First-principles data

Crystal, Symmetry, Method, Result
NbMo3Ga3, "P-6m2, no. 187", r2SCAN+rVV10, density 9.29 g/cm³; energy above competing phases 187 meV/atom; cohesive energy 4.93 eV/atom; states at Fermi level 0.59 per eV per atom
BaV2O5(OH), "P1, no. 1", r2SCAN+U, density 3.89 g/cm³; energy above competing phases 56 meV/atom